Formula, Space group, Case, Functional, Remark, Result
RuGe, Pm-3m, -, r²SCAN, -, mass density 10.58 g/cm^3; atomization energy per atom 5.30 eV per atom; N(E_F) 0.182 per eV per atom
orthorhombic Sc7W3O20, Cmmm, -, r2SCAN+U, -, average volume per atom 11.8 Å³ per atom
GaTi2VO8, Pc, -, HSE06, -, calculated VBM–CBM gap 3.28 eV
tetragonal Sc5RhPd3Cu, P4/nmm, -, r²SCAN, -, bulk modulus K 116 GPa
monoclinic Zr8C6Sb5, P2/m, -, r²SCAN, -, formation energy -0.76 eV per atom
tetragonal Co2Pd2Pt, I4/mmm, -, r²SCAN, -, shear modulus G 81 GPa; Young modulus 215 GPa
tetragonal Mg4HfPd4, I4/mmm, -, r²SCAN, -, magnetization M 0.00 μB per atom
tetragonal YZrAsS (110), P4/nmm, -, r²SCAN, -, E_vac − E_F 3.08 eV
cubic RbRu2O6, Fd-3m, -, r²SCAN, -, shear modulus G 83 GPa; Young modulus 203 GPa
trigonal Y2ZrN3 (10-12), P-3m1, -, r²SCAN, -, surface energy γ 1.27 J/m^2
trigonal W4Si11N20, P-3m1, -, HSE06, -, calculated VBM–CBM gap 2.69 eV
rhombohedral Ba7V4O17, R-3m, -, r²SCAN, -, mass density 4.69 g/cm^3; signed distance to the hull of all other phases (positive above) 85 meV/atom; atomization energy per atom 5.93 eV per atom
monoclinic ScHfO3(OH), P2_1/c, -, HSE06, -, calculated minimum direct band gap 5.67 eV
SnGe3O8, Immm, -, r²SCAN, -, average volume per atom 10.0 Å³ per atom
triclinic Ni20Pt4Ge22BAs (001), P1, without spin polarization, r²SCAN, -, surface energy γ 1.17 J/m^2
orthorhombic YRh2As, Pnma, -, RPBE, -, E_ads(C) from RPBE 2.22 eV
monoclinic Ba3HfO4(O2), P2/m, -, r²SCAN, -, magnetization M 0.00 μB per atom
orthorhombic ZrMnAl (113), Cmcm, -, r²SCAN, -, surface energy γ 1.92 J/m^2
cubic ordered CsIn0.5Al0.5F3 (110), Fm-3m, -, r2SCAN+rVV10, -, surface energy γ 0.38 J/m^2
monoclinic Li3Zn2In3Se4S4, P2_1/m, -, r2SCAN+rVV10, -, magnetization M 0.00 μB per atom
rhombohedral LuCuO2, R-3m, -, r²SCAN, -, calculated VBM–CBM gap 2.75 eV
tetragonal Co15Ni2Sn, P4/mmm, -, r²SCAN, the magnetic order is undecided, maximum local magnetic moment 1.98 μ_B; magnetic polarization J 1.59 T; absolute spin polarisation at the Fermi level 54 %; energy advantage of parallel spin alignment over the best alternative arrangement 0.0 meV per magnetic atom
hexagonal Hf3GeB4 (0001), P-6m2, -, PBEsol, -, surface energy γ 2.45 J/m^2
hexagonal CsTa3Mo6Si18N36, P-6m2, -, r²SCAN, -, formation energy -1.15 eV per atom